Formula & Space group & Case & Functional & Result \\
\hline
(H3O)4(N2O5)(NO3)4 & C2, #5 & - & r²SCAN+rVV10 & formation energy -0.63 eV per atom \\
Ba3SrTh4O12 & R3c & - & DFT-r2SCAN & average volume per atom 18.1 Å³ per atom \\
WSi2 & C2/m, #12 & - & DFT-PBEsol & magnetic moment per atom 0.00 μB/atom \\
Mg4VO5 & I4/m, #87 & - & r²SCAN+U & B0 171 GPa \\
anti-bixbyite Mg3N2 & - & H(i) & r²SCAN, against HSE06's band edges & EC − ED 0.21 eV; trap depth of the deepest defect level, relative to the nearest band edge 0.21 eV; acceptor level position above Ev 2.54 eV; ΔE_form(H_i, q = +1) at the VBM -0.97 eV \\
SrSc2O4 & Fd-3m & - & DFT-PBEsol & formation energy -3.39 eV per atom \\
Cs3CuWSeS4 & P21/m & - & r²SCAN+rVV10 & magnetic moment per atom 0.00 μB/atom \\
Zn2Be2Se3S & Pmn21, #31 & face: (1 0 0) & a search for surface states (r²SCAN) & calculated portion of the bandgap spanned by surface states 0.08 eV; calculated band gap narrowing due to occupied surface states 0.00 eV; calculated extent of unoccupied surface states into the band gap 0.08 eV \\
(1 0 0)-oriented alpha-VTeO4 surface & - & - & r²SCAN+D4 & surface energy per unit area 0.50 J/m^2 \\
ZrFeCo & Imma & (103) surface & DFT-r2SCAN & surface energy per unit area 2.28 J/m^2 \\
Rb3LaO3 & C2/m & - & DFT-HSE06 & calculated bandgap energy 2.97 eV \\
(0 0 1)-oriented La4Ti26N39 surface & P-1, #2 & - & DFT-r2SCAN & surface energy per unit area 1.04 J/m^2 \\